Calculations on MnCrO$_{2}$(OH)$_{2}$ (space group Pc) with r²SCAN+U yield a largest atomic moment of 3.41 μB and a magnetisation of 1.27 T.

With r²SCAN+U, we obtain for SrPrVO$_{4}$ (space group I4mm) (remark: 4f moments left out) a largest atomic moment of 1.42 μB, a magnetisation of 0.00 T and a lead of parallel spins over the best other order of -62 meV per magnetic atom.

Calculations on rhenium dioxide (space group Pa$\bar{3}$) with GGA-PBE yield a largest atomic moment of 0.98 μB, a magnetisation of 0.00 T, a size of the spin polarisation at Fermi level of 0.0 % and a lead of parallel spins over the best other order of -53 meV per magnetic atom.

With r²SCAN, we obtain for MnFeS2 (space group Pccm) a largest atomic moment of 3.94 μB and a magnetisation of 0.00 T.

Calculations on Li$_{2}$Mn$_{2}$Hg$_{13}$O$_{3}$ (space group P2/m) with r²SCAN yield a largest atomic moment of 3.97 μB, a magnetisation of 0.00 T, a size of the spin polarisation at Fermi level of 0.0 % and a lead of parallel spins over the best other order of -48 meV per magnetic atom.

Calculations on LiMnGe (space group F-43m) with GGA-PBE yield a largest atomic moment of 3.67 μB, a magnetisation of 0.84 T, a size of the spin polarisation at Fermi level of 4 % and a lead of parallel spins over the best other order of 109 meV per magnetic atom.

Calculations on CaMn(SeO$_{3}$)$_{2}$ (space group Pc) with r²SCAN+U yield a largest atomic moment of 4.28 μB, a magnetisation of 0.00 T and a lead of parallel spins over the best other order of -8 meV per magnetic atom.

With r²SCAN+U, we obtain for ZnMn3O4 (space group P63mc) a largest atomic moment of 4.03 μB, a magnetisation of 0.00 T and a lead of parallel spins over the best other order of -101 meV per magnetic atom.

With r²SCAN, we obtain for Zn$_{4}$MnS$_{5}$ (space group P3m1) a largest atomic moment of 4.10 μB, a magnetisation of 0.00 T and a lead of parallel spins over the best other order of -137 meV per magnetic atom.

Calculations on Na2VO3 (space group Fddd) with r²SCAN+U yield a largest atomic moment of 0.82 μB, a magnetisation of 0.18 T and a lead of parallel spins over the best other order of 7 meV per magnetic atom.

With r²SCAN+U, we obtain for MnPd$_{3}$O$_{6}$ (space group Cmmm) a largest atomic moment of 4.20 μB, a magnetisation of 0.00 T and a lead of parallel spins over the best other order of -30 meV per magnetic atom.

Calculations on Ba$_{2}$CoSbO$_{6}$ (space group P4/mbm) with r²SCAN+U yield a largest atomic moment of 2.81 μB, a magnetisation of 0.00 T and a lead of parallel spins over the best other order of -122 meV per magnetic atom.

Calculations on perovskite CdVO$_{3}$ (space group Pnma) with r²SCAN yield a largest atomic moment of 0.84 μB, a magnetisation of 0.22 T, a size of the spin polarisation at Fermi level of 100 % and a lead of parallel spins over the best other order of 4.9 meV per magnetic atom.

With r²SCAN+U, we obtain for CaMn(CO$_{3}$)$_{2}$ (space group P2$_{1}$/c) a largest atomic moment of 4.26 μB, a magnetisation of 0.00 T and a lead of parallel spins over the best other order of -6 meV per magnetic atom.

With r²SCAN+rVV10, we obtain for KNi$_{3}$TlS$_{2}$ (space group R$\bar{3}$m) a largest atomic moment of 0.39 μB, a magnetisation of 0.00 T, a size of the spin polarisation at Fermi level of 39 % and a lead of parallel spins over the best other order of -14.4 meV per magnetic atom.

Calculations on TlCu(BF$_{4}$)F$_{2}$ (space group P2$_{1}$/m) with r²SCAN yield a largest atomic moment of 0.76 μB, a magnetisation of 0.00 T and a lead of parallel spins over the best other order of -1 meV per magnetic atom.

With r²SCAN+U, we obtain for Mg2FeTaO6 (space group R3) a largest atomic moment of 3.95 μB, a magnetisation of 0.00 T and a lead of parallel spins over the best other order of -6.1 meV per magnetic atom.

Calculations on TiNi$_{3}$Si$_{2}$ (space group P6/mmm) with r²SCAN yield a largest atomic moment of 0.78 μB, a magnetisation of 0.29 T, a size of the spin polarisation at Fermi level of 35 % and a lead of parallel spins over the best other order of 168.8 meV per magnetic atom.

With BEEF-vdW, we obtain for TlCrSe$_{2}$ (space group P6$_{3}$/mmc) (remark: the magnetic order is undecided) a largest atomic moment of 3.02 μB, a magnetisation of 0.35 T, a size of the spin polarisation at Fermi level of 83 % and a lead of parallel spins over the best other order of 7 meV per magnetic atom.

With r²SCAN, we obtain for Sr$_{2}$Fe$_{4}$O$_{7}$N (space group Cc) a largest atomic moment of 3.47 μB, a magnetisation of 0.00 T and a lead of parallel spins over the best other order of -413 meV per magnetic atom.

Calculations on CoMn$_{2}$F$_{6}$ (space group Pnnm) with r²SCAN+U yield a largest atomic moment of 4.26 μB, a magnetisation of 0.00 T and a lead of parallel spins over the best other order of -21 meV per magnetic atom.

With r²SCAN, we obtain for ordered NaMnSb$_{0.5}$As$_{0.5}$ (space group P4mm) a largest atomic moment of 4.03 μB, a magnetisation of 0.00 T and a lead of parallel spins over the best other order of -382 meV per magnetic atom.

Calculations on CsMoBr3 (space group C2/c) with r²SCAN+U yield a largest atomic moment of 2.97 μB, a magnetisation of 0.00 T and a lead of parallel spins over the best other order of -49 meV per magnetic atom.

With r²SCAN+rVV10, we obtain for ordered CoMnTe$_{0.5}$Se$_{1.5}$ (space group P$\bar{3}$m1) (remark: the magnetic order is undecided) a largest atomic moment of 4.21 μB, a magnetisation of 0.79 T, a size of the spin polarisation at Fermi level of 100 % and a lead of parallel spins over the best other order of -3 meV per magnetic atom.